First-principles data

| formula | symmetry | system | theory | remark | result |
|---|---|---|---|---|---|
| calcium cadmium arsenide (Ca2CdAs2) | Cmc21, no. 36 | (010)-oriented surface, 16.2 Å film | hybrid DFT (HSE06) | - | mean distance to the nearest neighbour 2.783 Å; distance between the film's outermost nuclei 14.27 Å; shortest distance between two atoms 2.611 Å |
| CaPd4In2 | I4/mcm | (101) surface, 11.6 Å film | DFT (r2SCAN) | - | mean distance to the nearest neighbour 2.721 Å; distance between the film's outermost nuclei 11.09 Å; shortest distance between two atoms 2.622 Å |
| Ni-In compound Ni2In3 | P-3m1, no. 164 | (11-20)-oriented surface, 8.7 Å film | DFT (r2SCAN) | - | mean distance to the nearest neighbour 2.594 Å; distance between the film's outermost nuclei 6.850 Å; shortest distance between two atoms 2.554 Å |
| hafnium selenide (Hf5Se4) | I4/m, no. 87 | (110)-oriented surface, 7.3 Å film | DFT (r2SCAN) | - | mean distance to the nearest neighbour 2.725 Å; distance between the film's outermost nuclei 4.827 Å; shortest distance between two atoms 2.700 Å |
| tungsten nickel silicide (WNiSi) | - | (001) thin film, about 10 Å thick (on the ordered crystal's own axes), with Mo for the outermost W | DFT-PBEsol | - | mean distance to the nearest neighbour 2.343 Å; height between the outermost atoms 9.166 Å; distance from a replaced site to the nearest atom of the rest of the film 2.431 Å |
| Ag-Cu compound Ag2Cu3 | - | (101) thin film, about 8 Å thick, with Ti for the outermost Ag | DFT-PBEsol | - | mean distance to the nearest neighbour 2.485 Å; height between the outermost atoms 7.201 Å; distance from a replaced site to the nearest atom of the rest of the film 2.551 Å |
| LaFAt2 | R3m | sheet, 1 layer | HSE06+D3 | - | mean distance to the nearest neighbour 2.950 Å; height between the outermost atoms 4.647 Å; lattice constant a 4.317 Å |
| Ba-Ga compound BaGa4 | I4/mmm, no. 139 | (100)-oriented surface, 13.6 Å film | DFT (r2SCAN) | - | mean distance to the nearest neighbour 2.799 Å; distance between the film's outermost nuclei 11.61 Å; shortest distance between two atoms 2.613 Å |
| Sb3Se4 | C2/m, no. 12 | 2D sheet, 2 layers | r2SCAN+D3(BJ) | doubtful: the cells may differ in a second way, such as a distortion that only some of them made, so their differences needn't come from the stated change | mean distance to the nearest neighbour 2.751 Å |
| hafnium cobalt silicide (HfCoSi2) | Cmcm, no. 63 | (001)-oriented surface, 13.6 Å film | DFT (r2SCAN) | - | mean distance to the nearest neighbour 2.349 Å; distance between the film's outermost nuclei 11.86 Å; shortest distance between two atoms 2.115 Å |
| Y-Co-Zn compound Y3Co2Zn | P4/mmm, no. 123 | (110)-oriented surface, 4.7 Å film | DFT-PBEsol | - | mean distance to the nearest neighbour 2.523 Å; distance between the film's outermost nuclei 2.796 Å; shortest distance between two atoms 2.419 Å |
| UAsS | I4/mmm | (100) surface, 5.7 Å film | DFT-PBEsol | - | mean distance to the nearest neighbour 2.683 Å; distance between the film's outermost nuclei 5.021 Å; shortest distance between two atoms 2.577 Å |